Computed values

| formula | symmetry | method | heat of formation [eV per atom] |
|---|---|---|---|
| CaZr(AsO4)2 | I-4m2, tetragonal | r²SCAN | -2.38 |
| MnGeOSe | P4/nmm, tetragonal | r²SCAN+rVV10 | -0.73 |